1. UV2O8 (Pnma, orthorhombic): r2SCAN minimum vanadium–oxygen bond distance d_min 1.65 Å, minimum uranium–oxygen bond distance d_min 1.76 Å